{"formula": "reaction Al(CH3)2(Cp)* → Al(CH3)2* + (Cp)* on Al-terminated RuAl(100)", "xc": "rev-vdW-DF2", "remark": "this method missed its lab check; an adsorbate's ring lies on the surface, and has nearly left its metal", "forward activation barrier from the adsorbed reactant [eV]": 0.19}
{"formula": "the reaction CHC(O)CC(CH)O* → CHC(O)CCO* + CH* on Ir(100)", "xc": "r2SCAN+rVV10//rev-vdW-DF2", "remark": "the same calculation in rev-vdW-DF2 missed its lab check", "forward activation barrier from the adsorbed reactant [eV]": 0.83}
{"formula": "surface step Mo(CO)6* → Mo(CO)5* + CO* on Si-terminated tetragonal MoSi2(112) with a preadsorbed H coverage of 4.8 nm⁻²", "case": "supercell area of 1.65 nm²", "xc": "r2SCAN+rVV10//rev-vdW-DF2", "remark": "the same calculation in rev-vdW-DF2 missed its lab check on clean surfaces' barriers", "forward activation barrier from the adsorbed reactant [eV]": 0.75}
{"formula": "reaction AlH3(N(CH3)3)* → AlH2(N(CH3)3)* + H* on Al/Co-terminated CoAl(110) precovered with 14.3 Al per nm²", "case": "supercell area of 0.91 nm²", "xc": "r2SCAN+rVV10//rev-vdW-DF2", "remark": "the same calculation in rev-vdW-DF2 missed its lab check on clean surfaces' barriers; the barrier may be too high, as the path starts above the reactants' lowest state; the slab's lower magnetic state isn't used", "forward activation barrier from the adsorbed reactant [eV]": 0.43, "transition-state energy referenced to the vapour-phase reactant [eV]": -1.43, "ΔΔE_TS (covered − clean, each vs. gas phase) [eV]": 2.44}
{"formula": "the reaction MoF5* → MoF4* + F* on Si-terminated Mo3Si(110) precovered with 5.9 CH3 per nm²", "case": "1.35 nm² cell", "xc": "rev-vdW-DF2", "remark": "this method missed its lab check on clean surfaces' barriers; the layer rearranges into a higher form than its reference, and a lower one may exist; the surface itself rearranges; further bonds break past the saddle", "forward activation barrier from the adsorbed reactant [eV]": 0.32}
{"formula": "reaction Rh(MeCp)(chd)* → Rh(cyclo[CH2CHCHCHCHCH])(MeCp)* + H* on Rh(111) precovered with 7.6 O per nm²", "case": "1.57 nm² cell, chd: 1,3-cyclohexadiene", "xc": "rev-vdW-DF2", "remark": "this method missed its lab check on clean surfaces' barriers; includes a transfer of charge that depends on the cell, and is probably overstated; the layer has a lower arrangement that the search missed; the layer rearranges into a higher form than its reference, and a lower one may exist; the search may have missed a lower arrangement of the layer", "forward activation barrier from the adsorbed reactant [eV]": 0.62}
{"formula": "the reaction H2O* → OH* + H* on Mo(110) precovered with 5.3 Cl per nm²", "case": "1.12 nm² cell", "xc": "r2SCAN+rVV10//rev-vdW-DF2", "remark": "the same calculation in rev-vdW-DF2 missed its lab check on clean surfaces' barriers", "forward activation barrier from the adsorbed reactant [eV]": 0.79, "reverse E_a relative to isolated adsorbed products [eV]": 1.96, "ΔΔE_TS (covered − clean, each vs. gas phase) [eV]": 0.49}
{"formula": "dissociation of adsorbed Al(CH3)2ClF into Al(CH3)2F* and Cl* on Al-terminated ZrAl3(110) (D0₂₃ structure)", "xc": "rev-vdW-DF2", "remark": "this method missed its lab check; the barrier may be too low, as DFT didn't follow the whole path", "forward activation barrier from the adsorbed reactant [eV]": 0.50}